Q: What does MACE-MPA-0 (machine-learned potential) give for Y₂Pd₄AlGa₃ [#38]?
A: The formation energy is -0.8 eV per atom.

Task: estimate the r²SCAN result for FeNiSi₈ [#65].
Answer: formation energy 0.0 eV per atom